First-principles data

CuGaSeTe (I212121), +1.6% biaxial strain in the (100) plane
functional: r²SCAN
energy relative to the unstrained cell: 3.071 meV/atom
mean in-plane stress, positive in tension: 1.229 GPa

wurtzite CdS (P63mc), uniaxial strain ∥ [11-20]: +1%
functional: PET-OMAD-S (machine-learned potential)
energy relative to the unstrained cell: 0.374 meV/atom
uniaxial stress, positive in tension: 0.479 GPa

SnGe (P-3m1), (0001) in-plane biaxial strain of -0.8%
functional: GFN1-xTB (tight binding)
energy relative to the unstrained cell: 0.763 meV/atom
mean in-plane stress, positive in tension: -0.621 GPa

GaAl3AsSb3 (R3m), uniaxial strain ∥ [1-100]: +1.5%
functional: PBEsol
energy relative to the unstrained cell: 1.587 meV/atom
uniaxial stress, positive in tension: 1.241 GPa

InAl2N3 (P3m1), +1.5% uniaxial strain along [0001]
functional: r²SCAN
energy relative to the unstrained cell: 3.016 meV/atom
uniaxial stress, positive in tension: 5.540 GPa

Cu2HgGeTe2SSe (Cm), +1.2% uniaxial strain along [001]
functional: HSE06
energy relative to the unstrained cell: 0.756 meV/atom
uniaxial stress, positive in tension: 0.810 GPa

M'-type LuTaO4, +2.4% biaxial strain parallel to (100), zero out-of-plane strain
functional: PBEsol
energy relative to the unstrained cell: 12.04 meV/atom
mean in-plane stress, positive in tension: 5.908 GPa

InAl5AsSb5 (P3m1), (11-20) in-plane biaxial strain of +1.5%
functional: PET-MAD-S 1.6 (machine-learned potential)
energy relative to the unstrained cell: 4.096 meV/atom
mean in-plane stress, positive in tension: 1.483 GPa

Mg3ZnO4 (P3m1), (0001) in-plane biaxial strain of +0.75%
functional: PBEsol
energy relative to the unstrained cell: 0.878 meV/atom
mean in-plane stress, positive in tension: 1.736 GPa

AcSCl (F-43m), (111) in-plane biaxial strain of -1%
functional: r²SCAN
energy relative to the unstrained cell: 1.370 meV/atom
mean in-plane stress, positive in tension: -0.754 GPa

GaPOS3 (P1), uniaxial strain ∥ [001]: +1.2%
functional: r2SCAN+rVV10
energy relative to the unstrained cell: 0.290 meV/atom
uniaxial stress, positive in tension: 0.379 GPa

cristobalite-type PNO (I212121), uniaxial strain ∥ [100]: +0.8%
functional: r2SCAN+D4
energy relative to the unstrained cell: 0.250 meV/atom
uniaxial stress, positive in tension: 0.818 GPa

AlB2P2As (Imm2), (100) in-plane biaxial strain of +1%
functional: MACE-MPA-0 (machine-learned potential)
energy relative to the unstrained cell: 1.808 meV/atom
mean in-plane stress, positive in tension: 1.935 GPa

GeSi2 (I41/amd), uniaxial strain ∥ [100]: +1%
functional: Tersoff (force field)
energy relative to the unstrained cell: 0.934 meV/atom
uniaxial stress, positive in tension: 1.448 GPa

MgCd2S3 (P-3m1), -1.5% biaxial strain parallel to (0001), zero out-of-plane strain
functional: LDA
energy relative to the unstrained cell: 5.558 meV/atom
mean in-plane stress, positive in tension: -3.300 GPa

TiGeO4 (I-4m2), (001) in-plane biaxial strain of +1.2%
functional: rigid-ion Morse (force field)
energy relative to the unstrained cell: 3.226 meV/atom
mean in-plane stress, positive in tension: 3.942 GPa

4H-Ge, (11-20) in-plane biaxial strain of +3.6%
functional: SCAN
energy relative to the unstrained cell: 28.04 meV/atom
mean in-plane stress, positive in tension: 5.291 GPa

FeGe2 (I4/mcm), uniaxial strain ∥ [001]: -2.4%
functional: PET-OMat-S (machine-learned potential)
energy relative to the unstrained cell: 6.563 meV/atom
uniaxial stress, positive in tension: -5.943 GPa

delafossite CuAlO2 (R-3m), +1% biaxial strain in the (10-10) plane
functional: r²SCAN
energy relative to the unstrained cell: 2.862 meV/atom
mean in-plane stress, positive in tension: 4.858 GPa

CsRbNaAlH6 (F-43m), (001) in-plane biaxial strain of +1%
functional: AM05
energy relative to the unstrained cell: 0.397 meV/atom
mean in-plane stress, positive in tension: 0.421 GPa

HfFe4Pd (F-43m), shear strain of +2.25% between the [110] and [001] directions
functional: MACE-MPA-0 (machine-learned potential)
energy relative to the unstrained cell: 2.100 meV/atom
shear stress: 2.172 GPa

ilmenite-type MgTiO3, +3% biaxial strain parallel to (11-20), zero out-of-plane strain
functional: PBEsol
energy relative to the unstrained cell: 20.60 meV/atom
mean in-plane stress, positive in tension: 10.05 GPa

CsCl-type RhIn (Pm-3m), (001) in-plane biaxial strain of -2%
functional: BEEF-vdW
remark: doubtful
energy relative to the unstrained cell: -2.966 meV/atom

MgGaAlSeSTe2 (P1), (010) in-plane biaxial strain of +1.5%
functional: MACE-MPA-0 (machine-learned potential)
energy relative to the unstrained cell: 2.548 meV/atom
mean in-plane stress, positive in tension: 0.929 GPa

TiSi3C4 (Pmm2), -0.5% biaxial strain in the (001) plane
functional: SevenNet-l3i5 (machine-learned potential)
energy relative to the unstrained cell: 0.409 meV/atom
mean in-plane stress, positive in tension: -1.194 GPa

beta-PbO (Pbcm), +0.5% biaxial strain in the (100) plane
functional: rVV10
energy relative to the unstrained cell: 0.281 meV/atom
mean in-plane stress, positive in tension: 0.445 GPa

SnO2 (Pbca), +1% biaxial strain in the (001) plane
functional: CAM-B3LYP
energy relative to the unstrained cell: 2.294 meV/atom
mean in-plane stress, positive in tension: 3.278 GPa

MgZn4O5 (I4/mmm), (100) in-plane biaxial strain of -0.75%
functional: PBEsol
energy relative to the unstrained cell: 1.200 meV/atom
mean in-plane stress, positive in tension: -2.427 GPa

W (Pm-3n), -2.4% biaxial strain in the (110) plane
functional: GFN1-xTB (tight binding)
energy relative to the unstrained cell: 26.44 meV/atom
mean in-plane stress, positive in tension: -10.18 GPa

BaGeAs2O8 (C2/m), +1% biaxial strain parallel to (001), zero out-of-plane strain
functional: SevenNet-l3i5+D3(BJ) (machine-learned potential)
energy relative to the unstrained cell: 1.674 meV/atom
mean in-plane stress, positive in tension: 1.842 GPa

SnGe2N4 (Imma), +1.5% biaxial strain parallel to (010), zero out-of-plane strain
functional: PET-OMat-S (machine-learned potential)
energy relative to the unstrained cell: 7.413 meV/atom
mean in-plane stress, positive in tension: 6.739 GPa

Mg2Cd3Se5 (I-4m2), (001) in-plane biaxial strain of +0.5%
functional: PBEsol+D3
energy relative to the unstrained cell: 0.154 meV/atom
mean in-plane stress, positive in tension: 0.178 GPa